* amorphous Si₃N₄ with 4.3 NH₂ and 4.3 NH per 100 Å² of surface, reaction N-H* + MoCl5 → N-MoCl4* + HCl at a full inhibitor layer of 2,2,6,6-tetramethyl-3,5-heptanedione (enol) (bound by Hthd + NH2* → C11H19O2* + NH3; 1.7 per nm²), 1.16 nm² slab cell, gas phase at 10 Pa: transition-state theory on r2SCAN+rVV10 (remark: not checked against measurements; a higher saddle may lie on the way; from a constrained structure, not a true saddle; its edge-sharing tetrahedra may be unusually reactive; its electronic state is in doubt; one patch of a glass that a learned potential made; the by-product is still bonded; the slab has a lower form; with estimated vibrations) log10 of the net rate per site in s⁻¹, ignoring competing reactions (250 °C) -11.7, log10 of the net rate per site in s⁻¹, ignoring competing reactions (400 °C) -9.5, log10 of the net rate per site in s⁻¹, ignoring competing reactions (550 °C) -8.2